Computed values

Crystal; Symmetry; System; Method; Remark; Result
rhombohedral LAO; -; rhodium incorporated on the lanthanum sublattice; DD-RSH-CAM; "less sure for a partly filled d or f shell; r2SCAN misplaces the host's 4f levels; the host's gap may be too wide"; "(3+/2+) charge transition level above the VBM 1.06 eV; (3+/2+) charge transition level below the CBM 5.36 eV; (2+/0) charge transition level above the VBM 1.38 eV; (2+/0) charge transition level below the CBM 5.04 eV; (0/-) charge transition level above the VBM 3.16 eV; (0/-) charge transition level below the CBM 3.26 eV"
theta-Al2O3; C2/m; N on O's site, on the O site with 3 Al neighbours at a mean 1.79 Å, net spin 0 μB at charge +1 and 1 μB at charge 0; HISS; this method missed its lab check; "(+/0) charge transition level above the VBM 1.81 eV; (+/0) charge transition level below the CBM 6.02 eV"
ordered Ga0.875Al0.125As; F-43m, #216; tin incorporated on the gallium sublattice, ordered-alloy cell, site 4a, As coordination number 4, mean interatomic distance to these As atoms 2.46 Å; HSE06 + a hydrogenic model with r²SCAN's band mass; "spin-orbit coupling matters here, and is left out; this method missed its lab check"; "(+/0) charge transition level above the VBM 1.48 eV; (+/0) charge transition level below the CBM 0.00 eV"
ordered Ga0.5Al0.5Sb; P-4m2, #115; rhodium incorporated on the aluminum sublattice, chemically ordered alloy; G0W0 from r²SCAN + r²SCAN+rVV10 relaxation energies; "spin-orbit coupling matters here, and is left out; less sure for a partly filled d or f shell; a lower state may be missing; not converged with the cell's size; not checked against measurements"; (0/-) charge transition level above the VBM 0.77 eV
interstitial Mn inside the layer in free-standing monolayer 2H-MoTe2; -; -; rev-vdW-DF2; such values missed their lab check; "(0/-) charge transition level above the VBM 1.29 eV; (0/-) charge transition level below the CBM -0.18 eV; (0/-1) transition level referenced to vacuum -3.79 eV"
ordered GeSe0.25S0.75; P-1, #2; ruthenium incorporated on the germanium sublattice, chemically ordered alloy, 2i site, 3 S neighbors, mean bond length 2.44 Å; r²SCAN+rVV10 with HSE06 band edges; "less sure for a partly filled d or f shell; a charge may not be stable"; "(0/-) charge transition level above the VBM 1.01 eV; (0/-) charge transition level below the CBM 0.60 eV; (-/2-) charge transition level above the VBM 1.20 eV; (-/2-) charge transition level below the CBM 0.41 eV"
hafnium silicate (HfSiO4); I41/amd, #141; silver interstitial; DFT-HSE06; "a lower state may be missing; the carriers may be the host's own; less sure for a partly filled d or f shell; the host's gap may be too narrow; this method missed its lab check"; "(2+/+) charge transition level above the VBM 1.26 eV; (2+/+) charge transition level below the CBM 5.99 eV; (+/-) charge transition level above the VBM 5.44 eV; (+/-) charge transition level below the CBM 1.80 eV"
bixbyite yttria; -; native oxygen interstitial next to aluminum incorporated on the yttrium sublattice, lowest-energy configuration for each charge state; DFT-HSE06; not checked against measurements; "(0/2-) charge transition level above the VBM 2.39 eV; pressure coefficient of the (0/-2) charge transition level with respect to the valence band edge 43 meV/GPa; d(E_C − E_T)/dp, 0/-2 level -14 meV/GPa"
monolayer 1T-PtSe2 (free-standing) containing CO_Se; -; -; r²SCAN+rVV10; "an unsure charge correction; such values missed their lab check"; "(2+/+) charge transition level above the VBM -0.71 eV; (2+/+) charge transition level below the CBM 2.28 eV; (+2/+1) transition level referenced to vacuum -6.66 eV"
monoclinic ZrO2; P21/c; La on Zr's site next to Y on Zr's site, in its lowest form at each charge; DD-r²SCAN; "the pair may not be bound; its two charges lie on unlike sites or axes; not checked against measurements"; "(0/2-) charge transition level above the VBM 1.41 eV; pressure coefficient of the (0/-2) charge transition level with respect to the valence band edge 11 meV/GPa; d(E_C − E_T)/dp, 0/-2 level -9 meV/GPa"
ordered Hf0.5Zr0.5O2; Pc, #7; germanium incorporated on the hafnium sublattice, total magnetic moment 1 μB for q = +1 and 0 μB for q = 0; DD-r²SCAN; the host itself traps this carrier about as well; "(+/0) charge transition level above the VBM 1.09 eV; (+/0) charge transition level below the CBM 5.24 eV"
chromium interstitial in hydrogenated SiCN glass, 39 at.% hydrogen; -; cell average, taking the minimum-energy configuration from each cell; r²SCAN+rVV10 on r²SCAN geometries; "not checked against measurements; the glass is a bond-switching model"; "(2+/+) charge transition level above the VBM 0.98 eV; (+/0) charge transition level above the VBM 1.40 eV"
alpha-beryllium oxide; -; platinum interstitial; DFT-HSE06; "a lower state may be missing; spin-orbit coupling matters here, and is left out; less sure for a partly filled d or f shell; the host's gap may be too narrow; this method missed its lab check"; "(4+/3+) charge transition level above the VBM 1.91 eV; (4+/3+) charge transition level below the CBM 7.65 eV; (3+/2+) charge transition level above the VBM 2.22 eV; (3+/2+) charge transition level below the CBM 7.34 eV; (2+/+) charge transition level above the VBM 2.67 eV; (2+/+) charge transition level below the CBM 6.89 eV"
magnesium oxide (MgO); -; oxygen vacancy next to titanium incorporated on the magnesium sublattice, lowest-energy configuration for each charge state; DD-r²SCAN; not checked against measurements; "(+/0) charge transition level above the VBM 5.64 eV; pressure coefficient of the (+1/0) charge transition level with respect to the valence band edge 7 meV/GPa; d(E_C − E_T)/dp, +1/0 level 57 meV/GPa"
cubic scandia; -; silver incorporated on the scandium sublattice, site 8a, first coordination shell 6 × O, average site–O distance 2.12 Å; G0W0 from r²SCAN + r²SCAN relaxation energies; "less sure for a partly filled d or f shell; the host's gap may be too narrow; not converged with the cell's size; not checked against measurements"; (-/2-) charge transition level above the VBM 2.81 eV
interstitial O in amorphous In-Ga oxide (In:Ga = 1:1); -; at a site where it rests at charge 0 as a peroxide ion, with O bonded to Ga at 2.00 Å, In at 2.16 Å, and O bonded to In at 2.22 Å, In at 2.34 Å, In at 2.53 Å; DFT-HSE06; "a learned potential made the glass; not checked against measurements, and a related check on crystals missed; one site in one model; includes a lasting rearrangement of the glass"; (0/2-) charge transition level above the VBM 1.55 eV